Simulation summary

- α-cristobalite SiO2(101) with 4.9 single silanols per nm², band of the bend of OH bonded to Si (mixed with the Si-O stretch of OH bonded to Si; one mode per cell) at the reacting site before the step O-Hf(OMe)3* + H2S → O-Hf(OMe)2(SH)* + MeOH (earlier: Hf(OMe)4 monomer binds at O-H and loses OMe as MeOH), 1.6 nm² cell: rev-vdW-DF2 (remark: such values missed their lab check in r2SCAN+rVV10) ν̃_harm 882 cm⁻¹